Calculated properties

The (0001) surface of hexagonal Rb3Sb (space group P63/mmc) (11.1 Å film) was studied in PBEsol, where its mean NN distance equals 3.679 Å, its film thickness (nucleus to nucleus) equals 9.256 Å and its minimum atomic pair distance r_min equals 3.629 Å.
The neutral point defect Cr_i in chromium silicon telluride (CrSiTe3) (space group R-3) (30-site supercell, all Δμ = 0 relative to the elemental phases) was studied in PET-OMat-S (machine-learned potential) (remark: doubtful: it includes the strain energy of another functional's geometry), where its formation energy E_f equals 1.23 eV.